Simulation summary

According to r²SCAN, diffusion of the pair of substitutional Zn and a vacancy on Si sites along the coincidence interface of tetragonal MoSi2(110) with Ti-terminated TiN(111) (matched at 4:9 surface cells, rotated by 0.1°, TiN strained by 0.9% and 0.6%) (remark: this method missed its lab check; an idealized interface; may be too low, as the bulk's cell is small) has an energy of the defect at the boundary minus that of the same defect in bulk MoSi2 of -1.82 eV. At the PBEsol level, diffusion of the pair of substitutional As and a vacancy on Si sites along the (103)[010] symmetric tilt grain boundary in C11b MoSi2 (remark: not checked against measurements) shows an energy of the defect at the boundary minus that of the same defect in bulk MoSi2 of -1.34 eV.